SiO₂ glass with six Si atoms per OH group (represented by Si₃₆O₇₅H₆), one N2 molecule, passing through a ring of 10 Si and 10 O at one periodic cell's bottleneck, centred 2.31 Å from the nearest atom of the undisturbed structure, closest contact 2.62 Å between N of the gas and O of the glass by r2SCAN+rVV10 (remark: the glass is a bond-switching model; the top is approximate, as no saddle converged) → length of the hop over the barrier 3.9 Å, largest net move of an atom of the glass in the hop over the barrier 0.7 Å, barrier of that single hop from its shallower side (at coarser settings) 0.21 eV, barrier of that single hop from its deeper side (at coarser settings) 0.26 eV
isolated neutral Sc–Kr atom pair, lowest electronic state found, unrestricted calculation by scalar-relativistic r2SCAN → net number of unpaired spins (0.25 Å apart) 1, net number of unpaired spins (0.3 Å apart) 1, net number of unpaired spins (0.35 Å apart) 1, net number of unpaired spins (0.4 Å apart) 1, net number of unpaired spins (0.45 Å apart) 1, net number of unpaired spins (0.5 Å apart) 1
Pt₅La [P6/mmm, hexagonal], structure optimized with r2SCAN by DFT-PBEsol → mean Fermi velocity 5.10 ×10⁵ m/s
bare ruthenium(0001), reaction Hf(NMe2)4 → C8H23HfN4* + H* (by C-H scission; Hf(NMe2)4 = tetrakis(dimethylamido)hafnium) at a full inhibitor layer of chlorotrimethylsilane (bound by SiMe3Cl → SiC3H8Cl* + ½ H2; 1.9 per nm²), less one molecule per cell,, 10 Pa gas pressure, 1.57 nm² cell by transition-state theory on r2SCAN+rVV10 (remark: not checked against measurements; the inhibitors move aside, over an unknown barrier; the reference layer relaxed to a lower form; with estimated vibrations) → Arrhenius activation energy of the reaction from the adsorbed state (250 °C) 0.29 eV, log10 of the prefactor of the reaction from the adsorbed state in s⁻¹ (250 °C) 13.1, log10 of the rate constant of the reaction from the adsorbed state in s⁻¹ (250 °C) 10.3, log10 of the reverse rate constant in s⁻¹ (250 °C) 5.4, log10 of the reaction probability per collision (250 °C) 0.0
the aqueous cleavage of the Ge-H bond of GeH(GeH3)2-H (a cluster model of germanium) by water, 2 further explicit waters, in pure water, direct path with no adduct by ωB97M-V/C-PCM//B3LYP-D4 (remark: this method missed its lab check; ωB97M-V's barriers for Ge and SiGe are far above those from measured etch rates) → Gibbs energy barrier at 25 °C (largest rise from the reactants or any minimum reached first) 262.2 kJ/mol, log10 of the Eyring rate per bond in s⁻¹ (25 °C, in pure water) -33.1
alpha-MoSi2 [I4/mmm], Ni on Mo's site by DFT-PBEsol (remark: not checked against measurements) → relaxation volume -2.2 Å³, slope of the formation energy with tensile biaxial strain in the (001) plane 32 meV/%, slope of the formation energy with tensile strain under uniaxial stress along [100] 12 meV/%
aqueous conversion of [Ce(C2O4)2(H2O)4]⁻ (dodecahedral, doublet, ligand bound by 4 carboxyl O) to [Ce(C2O4)2(H2O)2]⁻ (trigonal prismatic, doublet, ligand bound by 4 carboxyl O), balanced by liquid water; ligand, in any protonation state: oxalate by r2SCAN-D4/SMD//B3LYP-D4 with no outer waters (remark: not checked against measurements; Ce's f orbital was held fixed, which can move it by several kJ/mol) → standard Gibbs energy change at 25 °C 9.7 kJ/mol
gas-phase ReOCl fragmenting into ReO and atomic chlorine by r2SCAN-D4//ωB97X-D3(BJ) (remark: not checked against measurements; a ground state's spin is unsure; lacks the spin-orbit correction) → bond dissociation energy at 0 K 4.88 eV